Relaxed structures from a DFT study of interstitial H near the interface of Si3N4 on Si(111)

They can include metastable forms and reference structures, such as a clean host or a free molecule. Learned potentials proposed many of the starting structures, and made any amorphous part.

A periodic cell (H26N83Si172, charge +1), relaxed in r2SCAN:
281
Lattice="11.5491 0 0 0 13.3358 0 -0.9832 0.6514 26.3475" pbc="T T T"
Si 1.605 3.399 0.502
Si 7.398 6.522 0.489
Si 11.129 6.711 0.468
Si 3.588 6.936 0.574
Si 11.22 0.327 0.738
Si 5.265 3.609 0.711
Si 1.778 10.209 0.663
Si 3.494 0.2 0.779
Si 5.607 10.184 0.767
Si 9.294 10.254 0.94
Si 9.327 3.406 1.011
Si 7.494 0.203 1.146
Si 1.622 5.698 1.187
Si 11.303 9.019 1.282
Si 7.443 8.883 1.42
Si 5.412 5.769 1.538
Si 3.635 9.091 1.516
Si 1.572 12.417 1.502
Si 5.471 12.416 1.507
Si 3.475 2.396 1.581
Si 7.247 2.491 1.62
Si 9.311 5.687 1.598
Si 11.311 2.428 1.725
Si 9.429 12.437 1.811
Si 1.657 5.697 3.675
Si 11.312 9.024 3.734
Si 7.439 8.996 3.82
Si 3.552 2.396 3.923
Si 9.344 5.723 3.939
Si 5.501 5.757 3.9
Si 3.606 9.054 3.86
Si 1.626 12.404 3.873
Si 5.483 12.415 3.862
Si 7.377 2.428 3.954
Si 11.297 2.39 4.033
Si 9.421 12.398 4.09
Si 3.555 4.627 4.639
Si 1.668 7.903 4.56
Si 9.388 7.956 4.633
Si 3.57 11.285 4.615
Si 7.412 11.264 4.608
Si 5.477 1.286 4.71
Si 7.408 4.634 4.719
Si 11.307 4.635 4.661
Si 5.511 7.962 4.69
Si 11.327 11.22 4.694
Si 1.663 1.266 4.751
Si 9.322 1.313 4.754
Si 1.681 7.91 6.949
Si -0.261 4.612 7.027
Si 3.583 4.605 7.025
Si 9.374 7.944 6.996
Si 5.51 7.959 7.04
Si -0.236 11.274 7.031
Si 3.591 11.284 6.959
Si 7.408 11.284 6.981
Si 1.675 1.275 7.095
Si 5.508 1.289 7.059
Si 9.333 1.287 7.102
Si 7.438 4.622 7.062
Si 1.688 10.148 7.719
Si 9.348 10.179 7.713
Si -0.244 6.826 7.773
Si 3.597 6.811 7.807
Si 7.43 6.845 7.8
Si 5.494 10.19 7.803
Si -0.267 13.517 7.845
Si 3.607 13.476 7.805
Si 1.65 3.514 7.853
Si 5.525 3.513 7.86
Si 9.353 3.502 7.87
Si 7.401 13.493 7.872
Si 1.691 10.179 10.041
Si 9.352 10.177 10.033
Si -0.233 6.812 10.118
Si 7.416 6.828 10.147
Si 3.632 13.464 10.137
Si 1.648 3.517 10.229
Si 5.568 3.507 10.247
Si 9.345 3.476 10.247
Si 3.626 6.782 10.175
Si 5.497 10.188 10.165
Si -0.256 13.549 10.215
Si 7.399 13.483 10.264
Si -0.251 9.074 10.711
Si 3.612 2.358 10.838
Si 3.559 9.022 10.832
Si 7.447 9.065 10.836
Si 9.353 5.736 10.877
Si 1.694 12.394 10.874
Si 9.371 12.362 10.879
Si 1.685 5.75 11.017
Si -0.277 2.441 11.116
Si 5.548 5.718 11.108
Si 5.473 12.36 11.116
Si 7.443 2.347 11.168
Si -0.271 9.074 12.998
Si 3.611 2.346 13.135
Si 3.482 9.042 13.142
Si 9.355 5.803 13.195
Si 7.404 9.079 13.152
Si 9.386 12.338 13.199
Si 1.679 12.451 13.209
Si 1.785 5.798 13.407
Si -0.29 2.571 13.547
Si 7.471 2.303 13.646
Si 5.596 5.725 13.552
Si 5.408 12.311 13.555
Si 9.368 8.046 13.873
Si -0.19 11.248 13.874
Si 1.668 1.363 14.029
Si 5.441 8.08 13.983
Si 7.457 11.242 14.022
Si 3.649 4.47 14.101
Si 1.537 8.057 14.069
Si -0.248 5.035 14.198
Si 3.395 11.119 14.164
Si 9.541 1.068 14.272
Si 5.319 1.2 14.342
Si 7.635 4.654 14.343
H 7.641 11.037 15.494
N 9.683 8.231 15.593
N 5.396 8.681 15.608
N 0.164 11.22 15.615
N 1.953 1.452 15.742
N 3.548 3.864 15.708
H 7.072 2.156 15.792
N -0.542 5.88 15.816
N 1.046 8.429 15.796
N 3.009 10.447 15.809
N 9.862 13.59 15.833
N 8.087 4.815 16.045
H 9.378 9.129 15.96
N 4.779 1.209 16.083
H 6.152 8.339 16.199
Si 3.347 2.225 16.32
Si -0.417 7.62 16.302
Si 1.339 10.105 16.313
H 1.538 0.768 16.378
H -0.297 3.181 16.63
Si 9.72 5.017 16.628
Si 4.309 9.553 16.602
Si -0.57 12.402 16.63
N 7.151 2.25 16.805
N 10.282 3.396 16.827
Si 8.78 13.359 17.168
Si 7.107 3.94 17.269
Si 4.037 4.376 17.295
N 7.057 13.008 17.271
Si 5.954 1.141 17.379
N 5.638 4.617 17.548
H 3.231 7.611 17.482
H 8.188 7.85 17.532
N 9.681 11.899 17.622
H 3.529 12.447 17.565
H 1.993 5.407 17.676
N 5.23 10.555 17.65
N 0.655 13.055 17.719
N 3.671 8.482 17.771
N 3.279 2.843 17.909
N 10.848 8.158 18.044
N 1.01 10.401 18.021
Si 6.624 11.489 18.012
N 2.93 5.499 18.053
H 0.319 0.561 18.182
N 9.584 5.801 18.162
Si 9.662 2.722 18.259
N 9.416 1.047 18.395
Si 9.289 7.428 18.388
N 7.863 10.346 18.499
N 3.233 12.162 18.495
N 8.182 3.594 18.644
Si 1.565 11.944 18.695
H 10.145 5.386 18.899
Si 0.094 9.343 19.031
N 5.163 1.407 19.055
H 0.177 3.52 19.132
Si 4.454 11.129 19.131
Si 9.258 11.212 19.092
Si 4.44 8.345 19.279
N -0.582 2.912 19.411
N 6.139 8.097 19.371
Si 3.774 2.524 19.47
N 5.891 12.025 19.475
H 7.374 1.087 19.566
Si 7.356 9.253 19.658
Si 3.072 5.554 19.759
Si 8.749 0.667 19.904
H 1.638 1.717 19.934
N 8.489 7.778 19.99
N 10.347 10.169 19.991
Si 7.785 4.116 20.184
N 3.703 7.109 20.15
N 4.12 9.794 20.229
Si 5.624 13.531 20.181
N 4.062 4.135 20.291
N 6.625 5.37 20.336
N 8.638 12.331 20.25
Si 6.857 6.981 20.445
N 1.173 9.011 20.364
N 1.527 11.987 20.434
N 2.445 1.945 20.511
N 1.509 6.104 20.533
Si 2.186 7.68 20.817
H 9.102 7.873 20.806
Si 10.396 3.162 20.985
N 9.263 4.487 20.959
N 9.22 1.793 21.15
N 6.741 3.13 21.22
Si 5.506 4.366 21.238
N 7.195 10.005 21.179
N 4.414 12.989 21.306
Si 1.348 10.516 21.363
Si 2.792 12.526 21.613
N 6.745 13.755 21.6
Si 7.679 11.701 21.672
N 0.317 3.934 21.792
Si 10.186 10.178 21.757
Si 0.632 5.597 21.901
Si 7.662 1.894 21.969
Si 3.735 9.624 21.976
N 6.559 7.369 22.115
Si 2.083 1.946 22.224
N 2.753 10.935 22.32
N 2.707 8.25 22.365
Si 6.56 9.006 22.41
Si 9.422 5.045 22.532
N 10.671 6.259 22.494
N 0.122 10.519 22.509
N 9.049 11.242 22.579
Si 5.504 13.104 22.639
N 9.589 8.775 22.757
N 2.442 13.662 22.793
N 5.191 4.99 22.866
N 5.058 9.499 22.998
N 6.471 11.811 23.117
N 0.604 1.93 23.191
H 2.54 5.475 23.16
N 3.335 2.701 23.258
N 8.044 5.52 23.326
N 1.628 5.908 23.304
Si 6.451 6.126 23.367
Si 0.108 3.539 23.499
N 9.963 3.661 23.453
Si 10.464 7.528 23.636
N 7.831 1.916 23.664
Si 1.949 7.57 23.777
Si 8.92 10.021 23.768
N 4.995 0.629 24.009
Si 3.321 1.082 24.045
Si 4.392 3.866 24.01
N 0.408 8.27 24.125
N 7.26 9.513 24.095
Si 5.779 10.604 24.084
Si 0.187 10.006 24.166
Si 6.375 1.568 24.572
Si 9.125 2.698 24.604
H 7.217 8.672 24.69
Si 0.592 1.722 24.905
N 5.621 3.026 24.88
N 10.156 10.235 24.893
H 1.623 11.706 24.907
Si 8.347 5.735 25.006
H 3.899 7.925 24.976
H 3.769 10.677 24.953
N 6.735 6.552 25.129
N 9.661 6.929 25.116
N 0.656 3.494 25.169
H 6.298 3.705 25.225
N 2.934 7.683 25.175
H 3.289 5.537 25.332
N 4.697 10.847 25.346
N 1.155 10.879 25.26
N 2.162 0.982 25.384
N 10.352 1.488 25.357
N 3.864 4.706 25.394
H 10.126 11.129 25.366
N 8.511 4.069 25.605
H 7.715 13.389 25.602
H 8.089 11.277 25.841
N 7.111 0.82 25.87

A periodic cell (H26N83Si172, net moment 1 μB), relaxed in r2SCAN:
281
Lattice="11.5491 0 0 0 13.3358 0 -0.9832 0.6514 26.3475" pbc="T T T"
Si 1.637 3.407 0.504
Si 11.2 6.698 0.508
Si 3.664 6.942 0.576
Si 5.333 3.658 0.674
Si 1.807 10.204 0.661
Si 5.717 10.206 0.734
Si 3.512 0.213 0.779
Si 11.245 0.334 0.76
Si 7.587 6.594 0.989
Si 9.358 10.264 0.967
Si 9.376 3.398 1.062
Si 7.509 0.208 1.155
Si 1.698 5.701 1.207
Si 11.348 9.016 1.293
Si 3.708 9.114 1.461
Si 1.599 12.415 1.508
Si 5.489 12.417 1.543
Si 3.539 2.424 1.554
Si 7.285 2.502 1.626
Si 5.465 5.787 1.625
Si 7.519 8.946 1.557
Si 11.365 2.428 1.749
Si 9.514 5.636 1.824
Si 9.456 12.452 1.817
Si 1.718 5.699 3.704
Si 11.36 9.03 3.748
Si 3.669 9.064 3.826
Si 3.595 2.408 3.912
Si 7.484 9.03 3.915
Si 1.662 12.407 3.88
Si 5.515 12.424 3.893
Si 7.415 2.438 3.964
Si 5.523 5.746 3.969
Si 11.347 2.394 4.058
Si 9.466 5.706 4.11
Si 9.455 12.412 4.099
Si 1.728 7.917 4.558
Si 3.604 11.282 4.62
Si 5.514 1.301 4.722
Si 3.591 4.618 4.694
Si 5.545 7.968 4.719
Si 9.446 7.972 4.689
Si 11.361 11.228 4.703
Si 7.449 11.291 4.663
Si 1.714 1.267 4.757
Si 9.362 1.324 4.766
Si -0.137 4.617 4.762
Si 7.462 4.638 4.755
Si 1.725 7.915 6.95
Si 9.416 7.959 7.038
Si -0.206 11.281 7.041
Si 3.622 11.281 6.963
Si 7.439 11.305 7.022
Si 1.714 1.278 7.106
Si 5.538 1.298 7.073
Si 9.365 1.295 7.113
Si -0.194 4.601 7.101
Si 3.612 4.599 7.07
Si 7.473 4.621 7.091
Si 5.539 7.964 7.063
Si 1.718 10.151 7.723
Si 9.38 10.194 7.745
Si -0.199 6.833 7.792
Si 3.629 6.814 7.829
Si 7.464 6.85 7.816
Si 5.523 10.196 7.821
Si 3.641 13.471 7.811
Si 1.699 3.5 7.914
Si 5.561 3.516 7.891
Si 9.391 3.504 7.893
Si -0.235 13.523 7.851
Si 7.431 13.511 7.897
Si 1.715 10.179 10.042
Si -0.204 6.822 10.132
Si 9.374 10.189 10.06
Si 3.656 13.459 10.141
Si 3.65 6.787 10.191
Si 7.439 6.833 10.161
Si 5.519 10.193 10.179
Si -0.235 13.555 10.219
Si 1.678 3.512 10.272
Si 5.594 3.512 10.271
Si 9.37 3.479 10.262
Si 7.421 13.496 10.283
Si -0.227 9.084 10.722
Si 3.642 2.351 10.845
Si 3.581 9.028 10.845
Si 9.38 5.74 10.882
Si 7.467 9.07 10.853
Si 1.711 12.393 10.869
Si 9.392 12.376 10.898
Si 1.708 5.756 11.029
Si -0.259 2.441 11.135
Si 5.57 5.727 11.127
Si 5.496 12.364 11.129
Si 7.469 2.354 11.189
Si -0.257 9.085 13.003
Si 3.62 2.339 13.13
Si 9.372 5.803 13.196
Si 3.496 9.052 13.153
Si 7.414 9.083 13.168
Si 1.677 12.445 13.196
Si 9.391 12.353 13.216
Si 1.794 5.81 13.408
Si -0.285 2.571 13.559
Si 5.604 5.735 13.57
Si 5.418 12.318 13.563
Si 7.483 2.312 13.657
Si 9.384 8.047 13.865
Si -0.193 11.256 13.888
Si 1.668 1.349 14.006
Si 5.448 8.093 14.01
Si 7.466 11.247 14.036
Si 3.65 4.47 14.08
Si 1.55 8.068 14.074
Si -0.233 5.032 14.2
Si 3.395 11.135 14.164
Si 9.545 1.074 14.303
Si 5.329 1.21 14.339
Si 7.644 4.662 14.343
H 7.655 11.045 15.505
N 9.708 8.228 15.578
N 5.393 8.714 15.626
N 0.151 11.229 15.627
N 1.951 1.404 15.714
N 3.507 3.848 15.672
H 7.102 2.128 15.794
N -0.524 5.866 15.817
N 1.058 8.436 15.796
N 2.998 10.478 15.804
N 9.855 13.596 15.863
N 8.097 4.816 16.042
H 9.402 9.123 15.951
N 4.778 1.222 16.066
H 6.148 8.389 16.227
Si 3.324 2.209 16.287
Si -0.4 7.614 16.3
Si 1.334 10.116 16.321
H 1.531 0.731 16.359
Si 9.733 5.001 16.628
Si 4.295 9.591 16.611
H -0.297 3.153 16.651
Si -0.58 12.404 16.659
N 7.159 2.242 16.806
N 10.28 3.375 16.837
Si 7.096 3.937 17.248
Si 8.77 13.371 17.2
Si 3.993 4.363 17.259
N 7.046 13.019 17.265
Si 5.939 1.149 17.373
N 5.604 4.587 17.471
H 3.166 7.667 17.453
H 8.202 7.821 17.461
H 1.956 5.419 17.594
H 3.511 12.44 17.582
N 5.212 10.585 17.663
N 9.677 11.916 17.665
N 0.654 13.061 17.731
N 3.61 8.53 17.756
N 3.209 2.834 17.862
N 2.885 5.504 17.992
N 10.854 8.155 18.027
N 0.993 10.406 18.022
Si 6.608 11.514 18.024
H 0.32 0.567 18.192
N 9.607 5.798 18.152
Si 9.642 2.724 18.278
Si 9.29 7.427 18.346
N 9.393 1.049 18.44
N 7.851 10.37 18.495
N 3.217 12.165 18.514
N 8.172 3.615 18.626
Si 1.552 11.939 18.713
H 10.21 5.416 18.872
N 5.108 1.42 19.013
Si 0.086 9.338 19.032
Si 9.243 11.213 19.129
H 0.144 3.538 19.174
N 6.106 8.118 19.222
Si 4.404 8.367 19.25
Si 4.451 11.153 19.167
Si 3.698 2.506 19.42
N -0.637 2.957 19.447
N 5.884 12.064 19.48
H 7.332 1.068 19.551
Si 7.319 9.252 19.615
Si 3.017 5.557 19.7
Si 8.698 0.67 19.948
H 1.586 1.66 19.934
N 8.452 7.767 19.904
N 10.338 10.144 19.997
N 3.677 7.1 20.095
N 3.996 4.118 20.182
Si 7.771 4.165 20.153
N 6.553 5.372 20.189
N 4.126 9.793 20.238
Si 5.575 13.579 20.175
Si 6.803 6.981 20.272
N 8.595 12.327 20.305
N 1.176 8.992 20.352
N 1.498 11.962 20.446
N 2.39 1.939 20.491
N 1.487 6.094 20.532
Si 2.187 7.668 20.818
H 9.025 7.838 20.753
Si 10.336 3.196 21.023
N 9.204 4.544 21.001
Si 5.448 4.334 21.09
N 9.162 1.828 21.162
N 6.745 3.203 21.176
N 7.191 9.922 21.16
N 4.362 12.955 21.273
Si 1.354 10.48 21.37
N 6.568 0.637 21.581
Si 2.76 12.501 21.623
Si 7.729 11.529 21.69
N 0.293 3.917 21.803
Si 10.209 10.082 21.777
Si 0.62 5.576 21.916
N 6.514 7.354 21.915
Si 7.596 1.96 21.971
Si 3.765 9.623 22.008
Si 2.032 1.937 22.214
N 2.746 10.915 22.327
N 2.734 8.231 22.359
Si 6.598 8.937 22.47
N 0.141 10.441 22.516
Si 9.334 5.078 22.595
N 10.667 6.201 22.556
N 9.1 11.138 22.585
Si 5.486 13.114 22.58
N 5.099 4.902 22.699
N 9.622 8.677 22.755
N 2.394 13.655 22.78
N 5.082 9.503 23.026
N 6.518 11.85 22.997
H 2.574 5.476 23.087
Si 6.306 6.106 23.085
N 0.56 1.924 23.204
N 3.3 2.675 23.245
N 1.662 5.889 23.285
N 7.944 5.608 23.43
Si 0.06 3.537 23.508
N 9.906 3.662 23.456
N 7.801 1.929 23.671
Si 10.497 7.477 23.684
Si 1.983 7.545 23.777
Si 8.898 9.891 23.777
Si 4.373 3.849 23.948
Si 3.285 1.062 24.03
N 7.283 9.459 24.03
N 4.954 13.891 24.019
N 0.443 8.222 24.14
Si 5.948 10.59 24.05
Si 0.189 9.957 24.179
Si 6.345 1.53 24.554
Si 9.099 2.693 24.631
N 5.585 2.994 24.83
Si 0.576 1.719 24.914
H 3.938 7.944 24.941
N 10.16 10.161 24.898
H 2.012 11.234 24.953
Si 8.352 5.752 25.115
H 6.232 6.656 25.059
N 0.633 3.5 25.172
H 6.263 3.671 25.179
N 9.734 6.872 25.176
N 2.988 7.659 25.169
H 4.989 12.197 25.215
N 3.953 4.759 25.343
H 3.442 5.634 25.277
N 1.127 10.854 25.266
H 10.109 11.085 25.309
N 2.156 0.998 25.391
N 10.34 1.486 25.378
N 5.099 11.194 25.383
H 7.691 13.366 25.603
N 8.541 4.06 25.654
N 6.96 6.523 25.792
N 7.077 0.792 25.863
H 8.118 11.237 25.87

A periodic cell (H26N83Si172, charge -1), relaxed in r2SCAN:
281
Lattice="11.5491 0 0 0 13.3358 0 -0.9832 0.6514 26.3475" pbc="T T T"
Si 1.627 3.406 0.514
Si 7.426 6.523 0.455
Si 11.159 6.667 0.465
Si 3.611 6.883 0.497
Si 11.245 0.312 0.731
Si 5.29 3.63 0.703
Si 1.813 10.168 0.653
Si 5.698 10.194 0.717
Si 3.51 0.194 0.778
Si 9.337 10.234 0.94
Si 9.363 3.383 1.008
Si 7.506 0.184 1.148
Si 1.655 5.695 1.221
Si 11.334 8.992 1.249
Si 7.497 8.856 1.425
Si 3.702 9.057 1.431
Si 5.444 5.785 1.538
Si 1.592 12.387 1.484
Si 5.483 12.398 1.546
Si 3.507 2.394 1.572
Si 7.271 2.478 1.602
Si 9.328 5.662 1.585
Si 11.343 2.407 1.721
Si 9.452 12.422 1.799
Si 1.667 5.685 3.684
Si 11.341 9.011 3.713
Si 3.652 9.046 3.795
Si 7.468 8.992 3.813
Si 3.574 2.395 3.916
Si 7.401 2.421 3.94
Si 5.526 5.747 3.89
Si 9.364 5.715 3.923
Si 1.646 12.395 3.858
Si 5.499 12.411 3.887
Si 11.318 2.382 4.029
Si 9.441 12.393 4.081
Si 1.708 7.904 4.537
Si 3.576 4.625 4.639
Si 9.416 7.949 4.627
Si 3.585 11.263 4.604
Si 7.435 11.255 4.612
Si 1.686 1.257 4.743
Si 5.499 1.289 4.711
Si 7.43 4.627 4.715
Si 11.32 4.628 4.668
Si 5.537 7.956 4.678
Si 11.347 11.208 4.682
Si 9.343 1.305 4.752
Si 1.707 7.91 6.93
Si 3.605 11.274 6.949
Si -0.249 4.606 7.029
Si 3.599 4.601 7.024
Si 9.395 7.939 6.988
Si 5.527 7.955 7.029
Si -0.219 11.269 7.022
Si 7.426 11.281 6.983
Si 1.692 1.271 7.089
Si 5.525 1.289 7.061
Si 9.35 1.283 7.1
Si 7.456 4.616 7.058
Si 1.703 10.143 7.72
Si 9.366 10.174 7.715
Si -0.221 6.826 7.765
Si 3.615 6.81 7.806
Si 7.448 6.841 7.795
Si 5.509 10.185 7.802
Si -0.25 13.511 7.843
Si 3.623 13.467 7.801
Si 1.665 3.51 7.853
Si 5.542 3.513 7.865
Si 9.367 3.497 7.876
Si 7.417 13.491 7.875
Si 1.703 10.178 10.042
Si 9.364 10.177 10.036
Si -0.219 6.816 10.111
Si 7.428 6.828 10.143
Si 3.643 13.46 10.134
Si 1.656 3.516 10.229
Si 9.355 3.475 10.25
Si 3.637 6.783 10.174
Si 5.507 10.187 10.165
Si -0.244 13.548 10.214
Si 5.579 3.509 10.251
Si 7.41 13.484 10.267
Si -0.24 9.076 10.719
Si 3.62 2.356 10.836
Si 3.57 9.022 10.842
Si 7.457 9.064 10.841
Si 9.367 5.738 10.877
Si 1.704 12.392 10.88
Si 9.383 12.364 10.887
Si 1.694 5.753 11.017
Si -0.269 2.44 11.124
Si 5.56 5.723 11.113
Si 5.484 12.359 11.121
Si 7.454 2.348 11.175
Si -0.265 9.083 13.005
Si 3.612 2.35 13.13
Si 9.365 5.809 13.196
Si 3.487 9.046 13.155
Si 7.409 9.083 13.159
Si 9.392 12.345 13.209
Si 1.682 12.452 13.216
Si 1.783 5.808 13.405
Si -0.289 2.573 13.558
Si 5.603 5.735 13.559
Si 5.412 12.318 13.562
Si 7.477 2.308 13.65
Si 9.375 8.051 13.879
Si -0.189 11.255 13.892
Si 1.67 1.365 14.034
Si 5.445 8.091 14.006
Si 7.462 11.247 14.028
Si 3.649 4.48 14.088
Si 1.538 8.065 14.082
Si -0.245 5.039 14.211
Si 3.397 11.123 14.179
Si 9.544 1.068 14.297
Si 5.32 1.213 14.342
Si 7.644 4.662 14.345
H 7.65 11.039 15.497
N 9.688 8.229 15.596
N 5.398 8.699 15.628
N 0.16 11.227 15.63
N 1.954 1.453 15.744
N 3.53 3.878 15.69
H 7.087 2.155 15.79
N -0.537 5.878 15.827
N 1.045 8.435 15.804
N 3.009 10.455 15.818
N 9.858 13.586 15.855
N 8.097 4.82 16.041
H 9.366 9.115 15.976
N 4.778 1.232 16.072
H 6.151 8.357 16.222
Si 3.342 2.243 16.318
Si -0.417 7.622 16.322
Si 1.339 10.111 16.331
H 1.536 0.776 16.388
Si 9.725 5.013 16.645
Si 4.311 9.572 16.633
H -0.299 3.176 16.668
Si -0.574 12.401 16.663
N 7.151 2.258 16.802
N 10.272 3.385 16.835
Si 8.772 13.359 17.193
Si 7.103 3.95 17.262
Si 4.026 4.402 17.277
N 7.05 13.014 17.258
Si 5.948 1.154 17.378
N 5.631 4.633 17.497
H 3.242 7.623 17.509
H 8.203 7.854 17.541
H 3.524 12.438 17.575
H 1.993 5.436 17.671
N 5.225 10.577 17.674
N 9.678 11.907 17.661
N 0.656 13.062 17.736
N 3.669 8.503 17.792
N 3.262 2.879 17.894
N 2.935 5.537 18.032
N 10.849 8.161 18.049
N 1.003 10.407 18.027
Si 6.618 11.508 18.034
H 0.311 0.56 18.207
N 9.595 5.805 18.17
Si 9.641 2.718 18.276
N 9.387 1.044 18.424
Si 9.289 7.43 18.415
N 7.857 10.364 18.524
N 3.228 12.169 18.508
N 8.168 3.615 18.638
Si 1.565 11.943 18.718
H 10.083 5.361 18.94
N 5.138 1.438 19.016
Si 0.097 9.342 19.047
H 0.166 3.503 19.141
Si 9.252 11.216 19.137
Si 4.458 11.159 19.18
Si 4.44 8.382 19.308
N -0.6 2.901 19.414
N 6.136 8.122 19.376
H 7.342 1.076 19.539
Si 3.768 2.563 19.458
N 5.892 12.075 19.475
Si 3.076 5.584 19.746
Si 7.355 9.26 19.68
Si 8.701 0.672 19.94
H 1.683 1.636 19.938
N 8.488 7.779 20.001
N 10.352 10.162 20.005
Si 7.786 4.183 20.174
N 3.716 7.123 20.153
Si 5.588 13.587 20.174
N 4.066 4.166 20.273
N 6.604 5.422 20.287
N 4.123 9.818 20.259
N 8.605 12.335 20.308
N 1.191 9.004 20.358
N 1.517 11.974 20.449
N 2.456 1.985 20.499
N 1.518 6.118 20.509
Si 6.832 7.02 20.48
Si 2.207 7.688 20.848
H 9.09 7.883 20.826
N 9.278 4.518 20.931
Si 10.386 3.165 20.993
N 9.182 1.819 21.151
N 6.772 3.24 21.231
Si 5.508 4.421 21.232
N 7.228 9.949 21.211
N 4.384 12.954 21.273
Si 1.368 10.49 21.379
N 6.581 0.661 21.565
Si 2.781 12.509 21.635
Si 7.758 11.561 21.721
N 0.325 3.919 21.76
Si 10.219 10.111 21.788
Si 0.648 5.58 21.871
Si 7.621 1.968 21.972
Si 3.763 9.632 22.048
Si 2.094 1.971 22.215
N 6.539 7.367 22.15
N 2.746 10.932 22.343
N 2.73 8.243 22.391
Si 9.428 5.048 22.519
N 10.692 6.23 22.479
Si 6.618 8.992 22.543
N 0.153 10.454 22.518
N 9.138 11.187 22.607
Si 5.507 13.143 22.577
N 9.607 8.711 22.754
N 2.435 13.684 22.776
N 5.197 4.999 22.873
N 5.106 9.603 23.019
N 6.56 11.912 23.021
H 2.546 5.4 23.143
N 0.628 1.963 23.198
N 3.356 2.705 23.249
N 8.055 5.505 23.321
N 1.642 5.849 23.266
N 9.977 3.644 23.418
Si 6.46 6.128 23.407
Si 0.134 3.576 23.495
Si 10.496 7.484 23.635
N 7.836 1.914 23.666
Si 2.004 7.502 23.84
Si 8.918 9.937 23.797
Si 3.316 1.086 24.034
Si 4.409 3.871 24.014
N 4.98 13.92 24.012
N 0.429 8.214 24.097
N 7.301 9.547 24.078
Si 5.952 10.664 24.072
Si 0.213 9.938 24.172
Si 6.379 1.536 24.56
Si 9.149 2.685 24.588
Si 0.607 1.738 24.904
N 5.623 2.992 24.871
N 10.192 10.181 24.907
Si 8.369 5.7 25.004
H 2.083 11.124 24.977
N 9.705 6.865 25.12
N 0.649 3.508 25.182
H 6.299 3.668 25.225
N 6.756 6.445 25.169
N 2.936 7.502 25.196
H 3.491 5.665 25.303
H 4.616 8.298 25.289
N 1.158 10.825 25.262
H 10.161 11.116 25.297
H 5.005 12.277 25.254
N 2.182 1.012 25.389
N 10.372 1.478 25.351
N 3.893 4.721 25.394
N 5.078 11.268 25.385
H 5.308 8.579 25.495
N 8.556 4.035 25.605
H 7.68 13.321 25.597
N 7.085 0.761 25.86
H 8.146 11.271 25.852
